Simulation summary

Ba₃Hf₂O₇ (space group I4/mmm) | G0W0 from r2SCAN | calculated band gap by G0W0: 5.69 eV
TiAuAl2 (space group P4/mmm), (111) surface | r2SCAN+rVV10 | surface energy: 1.86 J/m²
CaSn(BO3)2 (space group R-3), slab: large | RPBE | adsorption energy of OH by RPBE: 1.53 eV
Zr₃O₂ (space group R3̄m) | r2SCAN+rVV10 | magnetic moment: 0.00 μB per atom
Sr4TiSn5O16 (space group Cm), carriers: electrons | hybrid DFT (HSE06) | least vertical distance from the electrons' band to the next, near its edge, in HSE06, up to 5 eV: 0.53 eV
ScPdSn (space group P-62c) | r2SCAN+rVV10 | magnetic moment: 0.00 μB per atom
Gd3YO6 (space group Ia-3) | DFT (r2SCAN) | density: 7.02 g/cm³ | energy above competing phases: 0 meV/atom | cohesive energy: 7.08 eV/atom
BaCa2Al2Si2 (space group Immm), (011) surface | DFT (r2SCAN) | surface energy: 0.89 J/m²